crystal, space group, theory, result
Cs2PaSe3, C2/m, r2SCAN+rVV10, "electron effective mass for density of states calculations 8.0 m_e; effective conduction band density of states (300 K) 5.7e+20 cm⁻³; spacing of the two lowest conduction bands in the spin channel of the CBM 0.02 eV; m*_DOS,h 27 m_e; VB effective density of states at 300 K 3.6e+21 cm⁻³; energy separation to the next valence band of the same spin 1.53 eV"
NaInPaBr6, P-31c, r2SCAN+rVV10, "electron effective mass for density of states calculations 14 m_e; effective conduction band density of states (300 K) 1.3e+21 cm⁻³; spacing of the two lowest conduction bands in the spin channel of the CBM 0.00 eV; opposite-spin CB edge relative to the overall CB minimum 0.42 eV; m*_DOS,h 18 m_e; VB effective density of states at 300 K 1.9e+21 cm⁻³"
Ag2HgGeSeS3, Cm, DFT-r2SCAN, "electron effective mass for density of states calculations 0.11 m_e; effective conduction band density of states (300 K) 8.6e+17 cm⁻³; energy separation to the next conduction band 2.33 eV; valence-band hole effective mass 0.97 m_e; m*_DOS,h 2.3 m_e; VB effective density of states at 300 K 8.6e+19 cm⁻³"
RbTlGeSe2S, C2/m, r2SCAN+rVV10, "electron effective mass for density of states calculations 1.9 m_e; effective conduction band density of states (300 K) 6.4e+19 cm⁻³; energy separation to the next conduction band 0.56 eV; valence-band hole effective mass 1.1 m_e; m*_DOS,h 2.9 m_e; VB effective density of states at 300 K 1.3e+20 cm⁻³"